WMn2 (space group Fd-3m) was studied in r2SCAN, where its average volume per atom equals 12.1 A^3/atom. Within rSCAN, BeHg3S4 (space group #215) is found to have an average volume per atom of 22.5 A^3/atom.